Crystal, Symmetry, Case, Theory, Remark, Result
strontium indium nickel oxide Sr2InNiO5, "Ima2, no. 46", -, PBE+U, -, "calculated band gap on the k-point mesh, which may exceed the true gap (0 if below 0.1 eV) 0.00 eV"
lanthanum scandium aluminum oxide La2ScAlO6, "P-6m2, no. 187", -, r2SCAN, -, calculated smallest direct gap 3.766 eV
CdMnTe2, Cmmm, -2% biaxial strain in the (100) plane, CHGNet 0.3.0 (machine-learned potential), -, E_strain 4.273 meV per atom; mean biaxial stress (tension positive) -1.308 GPa
Ho6Ni2Sn intermetallic, "Immm, no. 71", -, PBE, -, ΔH_f -0.42 eV per atom
ilmenite MgTiO3, -, at 10 GPa, rigid-ion Morse (force field), -, wavenumber of the lowest-lying optical phonon at the Brillouin zone centre (negative if imaginary) 242.4 1/cm
Fe3Mn intermetallic, "R-3m, no. 166", -, MACE-MPA-0 (machine-learned potential), without LO-TO splitting, ω_max(Γ) 240 1/cm
cobalt nickel bromide CoNiBr4, -, "two-dimensional crystal, +2.25% biaxial strain in its plane", WC, -, total magnetic moment per atom 0.83 Bohr magnetons per atom
hafnium tantalum niobium nitride Hf2TaNbN4, "Pmm2, no. 25", -, r²SCAN+rVV10, -, calculated band gap E_g 0.00 eV